Computed values

missing oxygen atom near the interface of o-HfO2(100) on a-SiO2, 1.8 Å into the orthorhombic HfO2 from interface 1, total charge 0, reaction: the O vacancy + H2 → 2 H on its cations
functional: DFT-HSE06
remark: one path at one site in one model; an end point may not be fully relaxed; more than one step, with one saddle converged; not checked against measurements
TS energy referenced to the separated reactants, neutral site and gas-phase H2: 0.60 eV

a regular Si-N bond near the interface of Si2N2O on Si(001), 2.2 Å into the amorphous Si2N2O from interface 1, total charge 0, reaction: Si-N + H2 → Si-H + H-N
functional: DFT-r2SCAN
remark: one path at one site in one model; the top is that of the reactants' approach, before the bond breaks; not checked against measurements
TS energy referenced to the separated reactants, neutral site and gas-phase H2: 1.60 eV